Ti2CaTe5 (No. 2) by r²SCAN => formation energy -1.05 eV atom⁻¹
Al2SrBa2N4 (No. 13) by r²SCAN => formation energy -1.14 eV atom⁻¹
IrZnCl5 (No. 15), no spin by r2SCAN+U+rVV10 => formation energy -0.91 eV atom⁻¹
CaLaFeO4 (P4/nmm) by r2SCAN+U => formation energy -2.92 eV atom⁻¹
Hf2GeO6 (P21/c) by r²SCAN => formation energy -3.13 eV atom⁻¹
LiBeSbO4 (Pnma) by r2SCAN+rVV10 => formation energy -2.21 eV atom⁻¹
OsSnNa2O6 (No. 146) by r²SCAN => formation energy -1.58 eV atom⁻¹
ZrCa2O4 (No. 55) by r²SCAN => formation energy -3.49 eV atom⁻¹